First-principles data

A bismuth-on-tellurium substitution in a sheet of hafnium ditelluride (sublattice concentration 1/24) was studied in MACE-MPA-0 (machine-learned potential), where its energy of substitution equals 1.6 eV.
Within DFT-PBE, Cd substituting for Li (site 1 of 2) in Li3Mg3Ag2 (space group Amm2) (1 in 12) (remark: doubtful: it includes the strain energy of another functional's geometry) is found to have an energy of substitution of -0.1 eV.
Within PBE+D3, As substituting for Se (site 2 of 3) in BiSb3Se3Te3 (space group Cm) (1 in 9) (remark: doubtful: it includes the strain energy of another functional's geometry) is found to have an energy of substitution of 1.0 eV.
A carbon-on-boron substitution in α-molybdenum diboride (space group P6/mmm) (sublattice concentration 1/16) was studied in LAK, where its energy of substitution equals 2.1 eV.